With TM, we obtain for Sn₂Pb₃Si₃ (Amm2) ((001) in-plane biaxial strain of +1.5%, no out-of-plane cell relaxation) a theoretical E_gap of 0.00 eV. Calculations on Ir₈Ag (I4/mmm) with vdW-DF3-opt2 yield a theoretical E_gap of 0.00 eV.